Simulation summary

Task: estimate the HSE06 result for BaTiO3 (C2/m).
Answer: energy of formation -3.2 eV/atom
Experimentally, BaTiO3 (P4mm) has a formation enthalpy of -1659.8 kJ/mol (298 K).

Task: estimate the PBEsol result for UPtGa (P-62m).
Answer: energy of formation -0.5 eV/atom